Relaxed structures from a DFT study of an extra C atom in amorphous Ta4N

They can include metastable forms, forms that only their symmetry keeps from distorting, and reference structures, such as a clean host or a free molecule. Many lattices were held, and may come from another functional. Learned potentials proposed many of the starting structures, and made any amorphous part.

A cell of the glass after its guest was taken out (20 N and 80 Ta atoms), relaxed in r2SCAN:
100
Lattice="11.1799 0.1747 0.0369 0.1764 11.8456 -0.1034 0.0359 -0.104 11.9278" pbc="T T T"
Ta 8.94 4.369 0.117
Ta 1.723 7.341 0.206
Ta 4.378 9.689 0.204
Ta 3.479 4.942 0.279
Ta 4.986 2.216 0.439
Ta 6.545 11.596 0.53
Ta 7.916 6.746 0.766
Ta 1.976 2.319 0.853
Ta 10.093 9.105 1.062
Ta 8.354 1.755 1.212
Ta 11.22 11.996 1.154
Ta 3.413 0.357 1.602
Ta 1.964 9.855 1.68
N 6.045 6.854 1.801
Ta 5.985 4.61 1.933
Ta 10.302 6.198 1.897
Ta 10.79 3.225 1.982
Ta 6.693 8.914 1.989
N 3.947 5.132 2.439
Ta 4.013 7.412 2.387
Ta 8.678 11.107 2.601
Ta 1.817 5.128 2.657
N 6.551 11.024 2.672
Ta 3.86 3.065 2.943
Ta 4.569 10.28 2.966
Ta 6.141 1.395 3.108
N 1.593 3.115 3.07
Ta 0.746 7.765 3.123
Ta 8.422 3.89 3.234
Ta 1.369 1.091 3.406
Ta 9.071 8.577 3.594
Ta 7.04 6.467 3.723
Ta 9.727 1.405 3.825
Ta 0.169 10.489 3.789
N 2.483 6.8 3.883
Ta 0.094 3.596 4.632
Ta 4.221 5.7 4.695
Ta 9.758 6.16 4.791
Ta 6.644 10.768 4.815
Ta 2.823 8.669 4.9
Ta 6.155 3.629 4.991
N 7.901 4.987 5.018
N 4.529 10.053 5.054
Ta 3.305 11.806 5.066
Ta 5.574 8.189 5.194
Ta 2.748 2.799 5.421
Ta 7.686 1.371 5.555
Ta 1.394 6.028 5.616
Ta 10.967 8.61 5.883
Ta 9.261 10.878 5.859
N 0.181 10.562 5.972
Ta 0.232 0.873 6.072
Ta 8.12 8.34 6.167
Ta 9.119 3.66 6.346
Ta 5.282 1.294 6.674
Ta 6.852 5.862 6.712
Ta 4.492 10.163 7.122
Ta 4.159 4.077 7.16
Ta 3.845 7.167 7.212
Ta 0.984 3.554 7.412
Ta 1.627 10.322 7.402
N 1.084 5.671 7.607
Ta 10.07 6.153 7.574
N 10.505 2.413 7.687
Ta 7.163 10.821 7.757
Ta 2.844 1.021 7.861
N 8.084 7.202 7.935
Ta 8.901 1.181 8.099
Ta 7.02 3.508 8.16
Ta 0.948 7.784 8.242
N 9.233 10.994 8.414
Ta 6.172 8.199 8.559
Ta 9.345 8.951 8.661
Ta 0.34 0.888 8.962
Ta 4.848 5.563 9.198
Ta 4.937 2.1 9.42
Ta 10.034 3.84 9.354
Ta 1.869 5.637 9.512
Ta 7.833 6.094 9.688
Ta 3.337 8.434 9.701
Ta 5.339 10.926 9.827
Ta 2.225 2.931 10.026
N 8.059 4.002 10.061
N 5.384 8.829 10.383
Ta 7.61 1.878 10.54
Ta 0.52 9.481 10.591
Ta 9.292 11.338 10.606
N 3.443 6.478 10.686
N 0.238 11.585 10.73
N 4.217 3.459 10.779
Ta 10.294 6.929 10.818
N 9.617 9.162 10.809
Ta 2.411 11.6 10.798
N 5.763 0.837 10.853
Ta 6.234 4.239 11.112
Ta 7.487 8.976 11.113
Ta 10.675 1.999 11.333
N 2.414 9.297 11.469
Ta 5.365 6.985 11.658
Ta 0.616 4.514 11.784

A cell of the glass with one added C atom (1 C, 20 N and 80 Ta atoms), relaxed in r2SCAN:
101
Lattice="11.5789 -0.1724 -0.1049 -0.1708 11.8769 -0.0266 -0.1049 -0.0261 11.5156" pbc="T T T"
Ta 4.204 2.601 0.034
Ta 2.793 9.258 0.04
Ta 8.336 9.343 0.063
Ta 4.135 11.661 0.147
Ta 6.801 1.057 0.23
Ta 11.33 5.276 0.245
C 0.201 1.411 0.477
Ta -0.093 8.654 0.512
Ta 9.565 2.404 0.636
N 7.817 5.5 0.945
Ta 1.436 3.009 1.115
Ta 1.224 11.419 1.136
Ta 6.56 3.762 1.151
Ta 5.391 8.614 1.174
Ta 2.461 6.509 1.343
Ta 9.163 7.034 1.378
N 1.086 5.04 1.948
N 3.296 2.62 1.975
N 3.406 8.535 1.963
Ta 6.685 10.973 2.049
Ta 10.24 9.9 2.298
Ta 6.473 6.284 2.372
Ta 11.016 0.994 2.545
Ta 9.021 4.457 2.512
Ta 5.096 1.56 2.586
Ta 8.086 1.716 2.673
Ta 4.048 4.409 2.766
Ta 1.528 8.851 2.874
Ta 3.545 10.758 2.858
Ta -0.073 6.584 3.067
N 9.838 7.935 3.198
Ta 7.679 8.706 3.184
Ta -0.004 3.761 3.369
Ta 2.307 1.726 3.615
N 5.331 11.556 3.569
Ta 4.094 7.528 3.701
N 5.263 5.722 4.022
Ta 0.669 11.279 4.1
Ta 6.489 3.815 4.223
Ta 9.178 11.423 4.286
N 0.815 5.261 4.536
Ta 8.921 6.575 4.535
Ta 5.573 9.754 4.626
N 2.86 0.065 4.824
Ta 11.12 8.595 4.804
Ta 6.713 0.683 4.943
Ta 8.956 2.816 5.029
Ta 4.311 2.174 5.428
Ta 1.836 6.891 5.352
Ta 6.443 6.904 5.473
Ta 2.594 9.875 5.519
Ta 11.26 1.583 5.579
Ta 1.97 3.818 5.568
Ta 10.768 4.861 5.811
Ta 4.37 5.041 5.828
Ta 8.104 9.473 6.014
N 6.453 4.975 6.421
N 8.171 7.372 6.574
Ta 11.152 10.572 6.638
Ta 2.112 0.741 6.789
Ta 4.34 8.014 6.845
Ta 8.76 0.432 6.868
N 6.238 0.827 7.016
Ta 6.555 2.921 7.066
N 0.857 5.199 7.117
Ta 10.098 7.802 7.242
Ta 5.994 10.668 7.295
Ta 8.321 5.428 7.388
N 1.621 10.529 7.474
Ta 1.516 8.436 7.705
Ta 9.42 2.97 7.917
Ta 0.797 3.133 7.939
Ta 2.63 5.704 7.997
Ta 3.726 3.112 8.27
Ta 11.061 0.538 8.439
N 3.361 0.858 8.437
Ta 5.545 5.61 8.377
Ta 7.057 8.082 8.367
N 5.135 9.165 8.522
Ta 11.07 5.239 8.739
Ta 9.015 10.13 8.707
Ta 3.396 10.52 8.705
N -0.092 7.57 8.805
Ta 5.323 0.917 9.086
Ta 8.306 0.785 9.611
Ta 4.174 7.731 9.745
Ta 0.423 10.205 9.66
Ta 6.621 3.313 9.816
Ta 2.02 1.196 10.041
N 8.806 2.761 9.992
Ta 9.63 7.35 9.983
Ta 11.034 2.641 10.186
Ta 1.962 4.275 10.285
Ta 1.272 7.114 10.308
Ta 5.941 10.2 10.31
N 10.121 9.43 10.391
N 2.192 11.07 10.572
Ta 8.768 4.744 10.757
Ta 6.736 6.706 10.899
Ta 4.365 5.273 11.106
Ta 10.254 11.481 11.195

A cell of the glass after its guest was taken out (20 N and 80 Ta atoms), relaxed in r2SCAN:
100
Lattice="11.5789 -0.1724 -0.1049 -0.1708 11.8769 -0.0266 -0.1049 -0.0261 11.5156" pbc="T T T"
Ta 4.227 2.578 -0.004
Ta 2.79 9.25 0.047
Ta 8.361 9.405 0.069
Ta 4.148 11.648 0.126
Ta 6.769 1.041 0.216
Ta 11.297 5.311 0.234
Ta -0.071 8.652 0.523
Ta 9.424 2.482 0.616
N 7.8 5.53 0.95
Ta 6.543 3.788 1.142
Ta 1.248 11.41 1.147
Ta 1.526 3.144 1.162
Ta 5.407 8.611 1.189
Ta 2.444 6.49 1.347
Ta 9.152 7.066 1.375
N 3.321 2.578 1.939
N 1.028 5.048 1.95
N 3.402 8.52 1.959
Ta 6.691 10.97 2.062
Ta 10.265 9.938 2.276
Ta 11.02 0.997 2.44
Ta 6.49 6.319 2.409
Ta 8.99 4.502 2.539
Ta 5.102 1.536 2.578
Ta 8.073 1.715 2.684
Ta 4.091 4.39 2.763
Ta 1.528 8.834 2.891
Ta 3.536 10.735 2.856
Ta -0.091 6.568 3.071
N 9.856 7.942 3.185
Ta 7.747 8.756 3.231
Ta -0.067 3.748 3.367
Ta 2.296 1.686 3.558
N 5.321 11.543 3.571
Ta 4.072 7.498 3.694
N 5.268 5.736 4.029
Ta 0.649 11.275 4.104
Ta 6.466 3.799 4.206
Ta 9.199 11.454 4.283
N 0.806 5.242 4.533
Ta 8.917 6.593 4.548
Ta 5.563 9.739 4.615
N 2.849 0.066 4.814
Ta 11.091 8.61 4.804
Ta 6.712 0.694 4.928
Ta 8.935 2.818 5.048
Ta 1.851 6.889 5.322
Ta 4.286 2.169 5.4
Ta 1.964 3.806 5.547
Ta 6.432 6.921 5.491
Ta 2.581 9.883 5.523
Ta 11.236 1.56 5.586
Ta 10.763 4.862 5.814
Ta 4.367 5.037 5.826
Ta 8.123 9.491 6.044
N 6.452 4.976 6.417
N 8.166 7.38 6.588
Ta 11.126 10.579 6.646
Ta 2.093 0.741 6.784
Ta 4.32 7.998 6.841
Ta 8.723 0.419 6.924
N 6.268 0.804 7.006
Ta 6.544 2.917 7.049
N 0.844 5.157 7.13
Ta 10.096 7.791 7.249
Ta 5.981 10.635 7.268
Ta 8.316 5.424 7.385
N 1.604 10.514 7.473
Ta 1.498 8.417 7.682
Ta 0.785 3.114 7.942
Ta 9.422 2.971 7.951
Ta 2.623 5.687 7.986
Ta 3.749 3.103 8.258
N 3.403 0.837 8.383
Ta 5.537 5.606 8.381
Ta 7.055 8.081 8.377
Ta 11.081 0.545 8.492
N 5.124 9.149 8.511
Ta 9.036 10.143 8.74
Ta 3.399 10.51 8.692
Ta 11.073 5.226 8.757
N -0.092 7.586 8.816
Ta 5.363 0.906 9.046
Ta 8.382 0.79 9.691
Ta 4.166 7.721 9.742
Ta 0.446 10.196 9.654
Ta 6.637 3.303 9.815
Ta 2.077 1.174 9.985
N 8.82 2.785 9.977
Ta 9.64 7.372 9.986
Ta 11.055 2.62 10.256
Ta 1.952 4.233 10.295
Ta 1.278 7.107 10.305
Ta 5.939 10.174 10.306
N 10.162 9.451 10.42
N 2.221 11.055 10.552
Ta 8.759 4.78 10.758
Ta 6.715 6.726 10.913
Ta 4.343 5.258 11.088
Ta 10.315 11.512 11.23

A cell of the glass with one added C atom (1 C, 20 N and 80 Ta atoms), relaxed in r2SCAN:
101
Lattice="11.5789 -0.1724 -0.1049 -0.1708 11.8769 -0.0266 -0.1049 -0.0261 11.5156" pbc="T T T"
Ta 4.222 2.593 0.013
Ta 2.817 9.218 0.024
Ta 8.36 9.328 0.058
Ta 4.159 11.648 0.129
Ta 6.821 1.031 0.229
Ta 11.357 5.223 0.249
Ta -0.072 8.632 0.507
N 0.053 1.41 0.551
Ta 9.548 2.395 0.608
N 7.841 5.479 0.926
Ta 1.413 2.887 1.08
Ta 6.58 3.741 1.142
Ta 1.237 11.412 1.108
Ta 5.418 8.607 1.167
Ta 2.484 6.483 1.334
Ta 9.186 7.008 1.366
N 3.31 2.613 1.947
N 1.141 4.989 1.932
N 3.432 8.511 1.958
Ta 6.702 10.958 2.055
Ta 10.24 9.884 2.287
Ta 6.485 6.248 2.353
Ta 9.045 4.431 2.492
Ta 10.994 0.986 2.559
Ta 5.103 1.551 2.576
Ta 8.094 1.695 2.67
Ta 4 4.386 2.796
Ta 3.555 10.74 2.848
Ta 1.552 8.829 2.854
Ta -0.05 6.56 3.053
N 9.856 7.914 3.185
Ta 7.681 8.672 3.17
Ta 0.037 3.745 3.356
Ta 2.308 1.695 3.58
N 5.341 11.546 3.564
Ta 4.131 7.516 3.693
N 5.29 5.699 4.006
Ta 0.672 11.245 4.076
Ta 6.503 3.799 4.202
Ta 9.187 11.402 4.284
N 0.846 5.248 4.524
Ta 8.95 6.541 4.517
Ta 5.596 9.745 4.623
N 2.869 0.024 4.785
Ta 11.143 8.564 4.787
Ta 6.718 0.681 4.941
Ta 8.98 2.795 5.012
Ta 1.871 6.87 5.337
Ta 4.328 2.174 5.404
Ta 2.005 3.794 5.543
Ta 6.48 6.883 5.46
Ta 2.606 9.84 5.487
Ta 11.285 1.566 5.556
Ta 10.801 4.827 5.801
Ta 4.403 5.032 5.821
Ta 8.128 9.442 6.008
N 6.487 4.957 6.408
N 8.209 7.346 6.563
Ta 11.177 10.547 6.614
Ta 2.128 0.706 6.728
Ta 4.379 8.002 6.828
Ta 8.777 0.41 6.854
N 6.296 0.803 7.027
Ta 6.584 2.903 7.054
N 0.885 5.164 7.114
Ta 10.133 7.778 7.232
Ta 6.035 10.649 7.296
Ta 8.358 5.402 7.367
N 1.651 10.496 7.439
Ta 1.551 8.409 7.699
Ta 9.449 2.945 7.907
Ta 0.827 3.101 7.922
Ta 2.655 5.683 7.994
N 3.438 0.846 8.332
Ta 3.783 3.13 8.253
Ta 11.096 0.508 8.419
Ta 5.587 5.597 8.367
Ta 7.095 8.059 8.361
N 5.167 9.149 8.509
Ta 11.1 5.206 8.731
Ta 9.041 10.105 8.698
Ta 3.408 10.527 8.704
N -0.064 7.552 8.804
Ta 5.364 0.906 9.098
Ta 8.335 0.762 9.601
Ta 0.441 10.184 9.643
Ta 4.201 7.714 9.719
Ta 6.654 3.294 9.81
Ta 2.148 1.179 9.92
N 8.834 2.742 9.973
Ta 9.671 7.332 9.975
Ta 11.06 2.593 10.166
Ta 1.978 4.232 10.287
Ta 1.296 7.081 10.306
Ta 5.971 10.175 10.294
N 10.13 9.417 10.393
C 2.211 11.06 10.562
Ta 8.794 4.733 10.735
Ta 6.768 6.702 10.885
Ta 4.386 5.266 11.082
Ta 10.262 11.466 11.18

A cell of the glass with one added C atom (1 C, 20 N and 80 Ta atoms), relaxed in r2SCAN:
101
Lattice="11.2213 0.068 -0.0303 0.0687 11.5774 -0.05 -0.0259 -0.0504 12.1543" pbc="T T T"
Ta 1.28 5.646 0.017
Ta 4.294 9.633 0.138
Ta 4.767 2.277 0.155
N 8.669 0.79 0.305
N 9.595 3.343 0.567
Ta 3.964 5.043 0.61
Ta 6.076 6.997 0.6
Ta 8.475 8.695 0.637
N 6.343 9.204 0.616
N 0.453 11.396 0.683
N 2.902 1.648 1.041
Ta 8.978 5.47 0.966
Ta 6.927 11.501 1.006
N 6.59 2.132 1.241
Ta 3.14 7.525 1.171
Ta 11.185 7.8 1.477
Ta 1.738 9.95 1.628
Ta 6.29 4.221 1.839
Ta 11.161 3.879 1.925
Ta 8.667 2.122 2.006
Ta 3.778 0.092 2.205
Ta 1.092 1.312 2.176
N 9.362 7.252 2.209
N 8.294 10.159 2.229
Ta 10.341 10.837 2.322
Ta 3.209 3.294 2.475
N 1.776 8.092 2.642
Ta 5.989 9.174 2.691
Ta 7.576 6.502 2.943
N 5.873 11.317 2.885
Ta 5.749 1.881 3.203
Ta 1.869 5.998 3.203
Ta 4.764 6.377 3.153
Ta 8.782 8.751 3.779
Ta 7.845 0.037 3.897
N 6.385 5.104 3.908
Ta 10.258 5.894 3.866
Ta 3.345 8.719 3.97
Ta 10.368 1.734 4.213
Ta 0.432 8.481 4.189
Ta 8.089 3.72 4.372
N 10.242 3.88 4.417
Ta 1.66 11.116 4.372
Ta 3.157 1.734 4.702
Ta 1.244 3.791 4.657
Ta 5.03 11.069 4.846
Ta 4.881 4.049 4.878
N 4.745 7.489 5.027
Ta 10.202 10.644 5.333
Ta 6.729 6.753 5.49
N 3.326 10.017 5.616
Ta 3.369 6.053 5.771
C 6.723 0.266 5.857
Ta 7.478 9.732 6.08
Ta 0.744 6.402 6.362
Ta 9.53 7.882 6.414
Ta 8.49 1.297 6.502
Ta 5.509 1.993 6.474
Ta 0.434 1.105 6.672
Ta 10.45 3.739 6.71
Ta 4.708 8.716 6.697
Ta 1.524 9.352 6.658
N 8.1 6.348 6.975
Ta 3.224 0.058 7.06
Ta 2.667 3.317 7.09
Ta 7.573 4.207 7.093
Ta 5.009 4.656 7.852
Ta 6.269 11.265 7.973
N 2.027 1.383 8.099
Ta 9.714 10.706 8.089
Ta 2.974 7.111 8.189
Ta 6.588 7.037 8.324
Ta 9.54 5.863 8.437
N 8.074 0.629 8.531
Ta 0.177 8.293 8.752
N 10.593 4.057 8.881
N 4.949 8.281 8.907
Ta 6.64 2.23 9.131
Ta 9.49 2.16 9.073
Ta 1.026 5.489 9.225
Ta 1.059 11.378 9.191
Ta 3.818 1.687 9.272
Ta 0.955 2.646 9.337
Ta 3.62 9.874 9.307
Ta 8.674 8.669 9.501
Ta 3.337 4.308 9.98
N 10.251 0.158 10.06
Ta 8.259 11.421 10.496
Ta 4.283 6.931 10.585
Ta 6.307 9.108 10.553
Ta 5.915 4.552 10.732
Ta 7.862 6.293 10.707
Ta 5.255 0.047 10.815
Ta 10.292 4.226 10.978
Ta 10.436 7.132 10.986
Ta 1.8 8.418 11.02
Ta 10.771 9.973 11.401
Ta 7.782 2.62 11.647
Ta 2.263 0.135 11.67
Ta 10.591 1.43 11.762
Ta 1.842 2.988 11.948

A cell of the glass with one added C atom (1 C, 20 N and 80 Ta atoms), relaxed in r2SCAN:
101
Lattice="11.2213 0.068 -0.0303 0.0687 11.5774 -0.05 -0.0259 -0.0504 12.1543" pbc="T T T"
Ta 1.318 5.626 0.038
Ta 4.768 2.272 0.143
Ta 4.322 9.611 0.14
N 8.696 0.776 0.277
N 9.607 3.338 0.539
Ta 3.995 5.031 0.6
Ta 6.094 6.987 0.583
N 6.377 9.204 0.597
Ta 8.489 8.648 0.679
N 0.461 11.406 0.709
N 2.907 1.643 1.029
Ta 8.964 5.461 0.955
Ta 6.962 11.524 1.014
Ta 3.172 7.519 1.188
N 6.604 2.126 1.251
Ta 11.212 7.766 1.498
Ta 1.758 9.941 1.645
Ta 6.301 4.206 1.838
Ta 11.168 3.877 1.913
Ta 8.706 2.113 1.996
Ta 3.792 0.09 2.208
Ta 1.091 1.307 2.153
N 9.368 7.245 2.211
N 8.29 10.144 2.242
Ta 10.345 10.824 2.361
Ta 3.211 3.296 2.466
N 1.793 8.084 2.652
Ta 5.997 9.177 2.666
Ta 7.577 6.499 2.939
N 5.885 11.314 2.886
Ta 5.751 1.881 3.21
Ta 1.875 5.995 3.212
Ta 4.774 6.372 3.162
Ta 8.776 8.749 3.797
Ta 7.837 0.033 3.902
N 6.391 5.103 3.913
Ta 10.264 5.9 3.86
Ta 3.344 8.71 3.984
Ta 10.354 1.742 4.192
Ta 0.427 8.492 4.187
Ta 8.089 3.737 4.344
N 10.248 3.885 4.398
Ta 1.657 11.113 4.368
Ta 3.137 1.742 4.699
Ta 1.244 3.803 4.67
Ta 5.015 11.071 4.839
Ta 4.865 4.053 4.872
N 4.752 7.495 5.034
Ta 10.19 10.661 5.325
Ta 6.742 6.784 5.488
N 3.312 10.018 5.614
Ta 3.381 6.062 5.786
C 6.705 0.286 5.854
Ta 7.493 9.762 6.12
Ta 0.76 6.417 6.341
Ta 9.55 7.907 6.421
Ta 8.451 1.338 6.497
Ta 5.448 2 6.458
Ta 0.435 1.119 6.644
Ta 10.441 3.736 6.649
Ta 4.707 8.747 6.7
Ta 1.485 9.358 6.663
N 8.127 6.359 6.96
Ta 3.187 0.047 7.05
Ta 2.658 3.262 7.132
Ta 7.546 4.258 7.096
Ta 4.963 4.685 7.859
Ta 9.707 10.75 8.033
Ta 6.264 11.321 7.981
N 1.949 1.333 8.111
Ta 2.991 7.125 8.188
Ta 6.599 7.071 8.306
Ta 9.565 5.87 8.422
N 8.157 0.783 8.54
N 10.687 4.165 8.848
Ta 0.199 8.245 8.763
N 4.982 8.31 8.912
Ta 9.072 2.681 9.004
Ta 6.398 2.247 9.183
Ta 1.018 11.301 9.209
Ta 3.695 1.557 9.332
Ta 0.797 2.568 9.298
Ta 1.104 5.502 9.288
Ta 3.633 9.877 9.321
Ta 8.711 8.698 9.472
Ta 3.383 4.187 9.991
N 10.34 11.332 10.126
Ta 8.273 11.517 10.424
Ta 6.344 9.117 10.541
Ta 4.297 6.905 10.564
Ta 5.973 4.589 10.724
Ta 7.899 6.317 10.67
Ta 5.283 0.026 10.861
Ta 10.344 4.238 11.006
Ta 10.458 7.134 10.989
Ta 1.832 8.359 11.029
Ta 10.598 1.345 11.605
Ta 10.816 9.875 11.58
Ta 2.287 0.102 11.685
Ta 7.79 2.612 11.657
Ta 1.839 2.958 11.886

A cell of the glass after its guest was taken out (20 N and 80 Ta atoms), relaxed in r2SCAN:
100
Lattice="11.2213 0.068 -0.0303 0.0687 11.5774 -0.05 -0.0259 -0.0504 12.1543" pbc="T T T"
Ta 4.768 2.283 0.14
Ta 1.295 5.622 0.063
Ta 4.316 9.62 0.145
N 8.696 0.774 0.277
N 9.602 3.339 0.53
Ta 3.986 5.035 0.6
Ta 6.091 6.979 0.585
N 6.37 9.199 0.607
Ta 8.496 8.66 0.668
N 0.466 11.409 0.71
Ta 8.96 5.463 0.947
N 2.918 1.661 1.035
Ta 6.949 11.533 1
Ta 3.167 7.523 1.197
N 6.594 2.125 1.258
Ta 11.207 7.77 1.521
Ta 1.768 9.949 1.651
Ta 6.295 4.192 1.849
Ta 11.149 3.869 1.927
Ta 8.701 2.119 1.98
Ta 3.802 0.118 2.224
Ta 1.097 1.308 2.154
N 9.361 7.238 2.212
N 8.302 10.151 2.226
Ta 10.368 10.816 2.382
Ta 3.2 3.326 2.47
N 1.795 8.095 2.669
Ta 5.997 9.153 2.667
Ta 7.566 6.494 2.932
N 5.885 11.306 2.862
Ta 1.869 6.002 3.23
Ta 4.764 6.371 3.166
Ta 5.803 1.869 3.285
Ta 8.775 8.737 3.787
Ta 7.918 11.589 3.817
N 6.378 5.104 3.919
Ta 10.251 5.901 3.885
Ta 3.358 8.74 3.983
Ta 10.354 1.747 4.188
Ta 0.427 8.503 4.204
Ta 8.075 3.71 4.357
N 10.245 3.88 4.386
Ta 1.648 11.122 4.38
Ta 3.138 1.735 4.702
Ta 1.237 3.812 4.686
Ta 5.078 11.061 4.822
Ta 4.864 4.046 4.89
N 4.744 7.5 5.035
Ta 10.151 10.689 5.316
Ta 6.741 6.805 5.478
N 3.347 10.032 5.627
Ta 3.378 6.072 5.786
Ta 7.434 9.805 6.047
Ta 5.504 1.893 6.368
Ta 0.75 6.413 6.355
Ta 9.509 7.95 6.426
Ta 8.393 1.343 6.458
Ta 0.425 1.112 6.654
Ta 10.435 3.722 6.651
Ta 4.71 8.745 6.71
Ta 1.489 9.388 6.659
N 8.124 6.379 6.957
Ta 3.242 0.045 7.06
Ta 2.677 3.257 7.12
Ta 7.545 4.272 7.086
Ta 4.987 4.66 7.838
Ta 9.691 10.775 8.023
N 1.968 1.329 8.093
Ta 6.271 11.264 8.09
Ta 2.998 7.104 8.198
Ta 6.597 7.075 8.308
Ta 9.57 5.878 8.406
N 8.137 0.763 8.533
N 10.679 4.161 8.84
Ta 0.198 8.247 8.753
N 4.979 8.307 8.915
Ta 9.082 2.646 8.973
Ta 6.409 2.238 9.14
Ta 1.019 11.317 9.198
Ta 3.69 1.575 9.341
Ta 0.808 2.575 9.282
Ta 1.096 5.506 9.316
Ta 3.625 9.866 9.336
Ta 8.714 8.702 9.481
Ta 3.396 4.203 9.982
N 10.342 11.32 10.114
Ta 8.277 11.512 10.432
Ta 4.313 6.906 10.569
Ta 6.348 9.105 10.568
Ta 5.979 4.576 10.729
Ta 7.9 6.323 10.666
Ta 5.279 0.035 10.849
Ta 10.332 4.231 10.994
Ta 10.46 7.138 10.996
Ta 1.83 8.334 11.036
Ta 10.605 1.34 11.59
Ta 7.784 2.6 11.647
Ta 10.824 9.875 11.581
Ta 2.297 0.118 11.695
Ta 1.832 2.967 11.882

A cell of the glass with one added C atom (1 C, 20 N and 80 Ta atoms), relaxed in r2SCAN:
101
Lattice="11.2213 0.068 -0.0303 0.0687 11.5774 -0.05 -0.0259 -0.0504 12.1543" pbc="T T T"
Ta 1.272 5.642 -0.003
Ta 4.75 2.278 0.12
Ta 4.285 9.643 0.108
N 8.659 0.793 0.269
N 9.58 3.34 0.539
Ta 3.957 5.046 0.571
Ta 6.069 7.006 0.572
Ta 8.467 8.697 0.623
N 6.336 9.21 0.589
N 0.441 11.392 0.657
Ta 8.985 5.473 0.94
N 2.885 1.652 1.008
Ta 6.901 11.477 0.979
Ta 3.14 7.529 1.148
N 6.584 2.151 1.186
Ta 11.181 7.797 1.45
Ta 1.724 9.949 1.602
Ta 6.291 4.248 1.779
Ta 11.134 3.859 1.914
Ta 8.656 2.106 1.968
Ta 1.078 1.314 2.148
Ta 3.748 0.094 2.194
N 9.358 7.255 2.187
N 8.297 10.155 2.213
Ta 10.33 10.833 2.298
Ta 3.182 3.304 2.438
N 1.772 8.09 2.615
Ta 5.954 9.183 2.66
Ta 7.573 6.495 2.916
C 5.857 11.323 2.877
Ta 5.734 1.888 3.118
Ta 4.754 6.363 3.125
Ta 1.858 5.995 3.181
Ta 10.25 5.889 3.839
Ta 8.77 8.748 3.765
Ta 7.882 11.605 3.831
N 6.381 5.09 3.87
Ta 3.336 8.719 3.946
Ta 10.356 1.719 4.185
Ta 0.431 8.47 4.165
Ta 8.078 3.694 4.34
N 10.233 3.868 4.374
Ta 1.662 11.113 4.353
Ta 1.235 3.781 4.633
Ta 3.161 1.732 4.672
Ta 5.035 11.085 4.849
Ta 4.879 4.039 4.85
N 4.741 7.485 4.993
Ta 10.204 10.63 5.304
Ta 6.717 6.745 5.462
N 3.321 10.015 5.59
Ta 3.367 6.045 5.745
N 6.735 0.232 5.869
Ta 7.474 9.722 6.059
Ta 0.731 6.387 6.329
Ta 5.522 1.968 6.43
Ta 9.513 7.866 6.392
Ta 8.497 1.292 6.46
Ta 1.521 9.341 6.637
Ta 0.415 1.091 6.65
Ta 10.442 3.73 6.676
Ta 4.697 8.705 6.67
N 8.086 6.328 6.945
Ta 3.221 0.053 7.037
Ta 7.568 4.192 7.048
Ta 2.663 3.313 7.059
Ta 5.011 4.634 7.809
Ta 6.254 11.24 7.966
N 2.021 1.377 8.068
Ta 9.698 10.699 8.062
Ta 2.96 7.102 8.161
Ta 6.583 7.028 8.299
Ta 9.522 5.846 8.414
N 8.061 0.613 8.494
Ta 0.164 8.28 8.723
N 10.58 4.042 8.851
N 4.938 8.271 8.876
Ta 9.49 2.139 9.029
Ta 6.638 2.221 9.089
Ta 3.815 1.705 9.234
Ta 1.007 5.48 9.192
Ta 1.048 11.372 9.163
Ta 0.95 2.636 9.308
Ta 3.61 9.865 9.281
Ta 8.663 8.657 9.476
Ta 3.324 4.321 9.945
N 10.237 0.148 10.029
Ta 6.3 9.112 10.525
Ta 8.244 11.425 10.47
Ta 4.271 6.938 10.56
Ta 5.9 4.552 10.677
Ta 7.852 6.287 10.683
Ta 5.234 0.051 10.767
Ta 10.285 4.214 10.949
Ta 10.428 7.125 10.957
Ta 1.793 8.417 10.995
Ta 10.762 9.969 11.373
Ta 2.248 0.139 11.637
Ta 7.77 2.624 11.607
Ta 10.582 1.423 11.733
Ta 1.825 2.99 11.915
